First-principles data

| formula | space group | system | theory | remark | result | lab value |
|---|---|---|---|---|---|---|
| (0 1 0) FeB-type PtY surface | - | 4.5 Å thick film | PBE | - | D(E) averaged from about 0.2 eV below to about 0.2 eV above E_F 0.589 states/eV per atom | - |
| Sb2S3 | Pnma | - | MACE-MPA-0+D3(BJ) (machine-learned potential) | - | enthalpy of formation -0.39 eV atom⁻¹ | formation enthalpy = -36 kcal/mol (298 K) |
| trigonal Al3Ga4InSb8 | P3m1, No. 156 | - | PBE | - | energy of mixing ΔE_mix (reference states: GaAlSb2 and GaInSb2, both in space group P3m1) 0.414 meV/atom | - |
| orthorhombic Si8Ta3Ti5 | Pmm2, No. 25 | - | PBE | - | D(E) averaged from about 0.4 eV below to about 0.4 eV above E_F 0.593 states/eV per atom | - |
| LaPd2Sb2 | P4/nmm | (100) surface, 4.7 Å film | PBE | doubtful: the average over energy may be far from the value at the Fermi level itself, and can even change the other way | D(E) averaged from about 0.2 eV below to about 0.2 eV above E_F 0.534 states/eV per atom | - |
| Pt2AgCu3 | Amm2 | (010) surface, 5.5 Å film | r2SCAN | doubtful | D(E) averaged from about 0.2 eV below to about 0.2 eV above E_F 0.525 states/eV per atom | - |
| RbMg4ScAs4 | P2/m | - | HSEsol | - | calculated widest gap in the density of states around E_F 1.035 eV; calculated electronic gap between occupied and empty levels 1.035 eV | - |
| γ′-GaNi3 | - | - | PBE | - | net magnetic moment μ 0.19 μB per atom | GaNi3 (Pm-3m): saturation moment per atom = 0.029 μB (doped with 0.1 at.% Fe; printed per Fe atom, magnetization) |
| tetragonal ordered Sn0.5Ge0.25Si0.25 | P-4m2, No. 115 | neutral silicon-on-germanium antisite defect, +0.5% biaxial (001) strain, 32-atom supercell, elemental reference states | PBEsol | - | defect formation energy 0.22 eV | - |
| Ge3Si | Cm | neutral Ge vacancy (site 6 of 9), 36-atom cell | PBEsol | - | mean outward relaxation of the nearest neighbours around the defect -0.357 Å; maximum host-atom displacement 0.453 Å | - |
| SnSiGe2O8 | P-1 | - | PBE | - | polycrystalline longitudinal elastic wave velocity v_l 7.996 km/s; v_t (polycrystal) 4.590 km/s; elastic Debye temperature θ_D 705.3 K | - |
| monoclinic C2N2Nb3Ta5 | Pm, No. 6 | - | PET-OMat-S (machine-learned potential) | - | bulk modulus 233 GPa | - |
| cubic gold | Fm-3m, No. 225 | - | RPBE | - | bulk modulus 122 GPa | bulk modulus = 167 GPa (fcc, commercial purity) |
| (1 1 0) cubic CoSiV surface | F-43m, No. 216 | 15.3 Å thick film | PBEsol | - | vacuum work function 4.21 eV | - |
| rhombohedral CHfNZr | R3m, No. 160 | - | PBEsol | - | D(E) averaged from about 0.2 eV below to about 0.2 eV above E_F 0.241 states/eV per atom; mean carrier speed at the Fermi energy 8.544 10⁵ m/s | - |
| monoclinic ordered Sn0.3Ge0.6Si0.1 | Cm, No. 8 | neutral vacant tin site (site 2 of 3), 30-atom supercell, referenced to the pure elements | r2SCAN | doubtful: it includes the strain energy of another functional's geometry | defect formation energy 2.75 eV | - |
| greenockite (cadmium sulphide) | - | (11-20) surface plane, 10.3 Å thick film | MACE-MPA-0 (machine-learned potential) | - | surface energy γ 0.29 J/m² | - |
| rhombohedral MoSeTe | R3m, No. 160 | atomically thin sheet, 1-layer slab | LDA | doubtful | ionization potential 5.57 eV | - |
| orthorhombic antimony triselenide | Pnma, No. 62 | - | HSE06@PBE | - | calculated E_g 1.27 eV | band gap = 1.2 eV (orthorhombic, 0 K, approximate) |
| (1 0 0) orthorhombic ordered Sn0.25Si0.75 surface | Pmma, No. 51 | H-terminated 4.0 Å slab | RPBE | - | ionization potential 5.00 eV | - |
| InGaSe2 | P3m1 | sheet, 2 layers | PET-OMat-S+D3(BJ) (machine-learned potential) | - | energy of cleavage 0.34 J/m² | - |
| monoclinic Al3Ga2N6Sc | Cm, No. 8 | neutral vacant nitrogen site (site 2 of 6), 36-atom supercell, referenced to the pure elements | PBEsol | - | defect formation energy 4.42 eV | - |
| Ni2Si | Pnma | (010) surface, 3.7 Å film | PBE | doubtful: it includes the strain energy of another functional's geometry | surface energy γ 2.00 J/m² | - |
| rhombohedral InO3Sc | R3c, No. 161 | - | MACE-MPA-0+D3(BJ) (machine-learned potential) | without LO-TO splitting | highest optical phonon frequency at Γ 623 1/cm | - |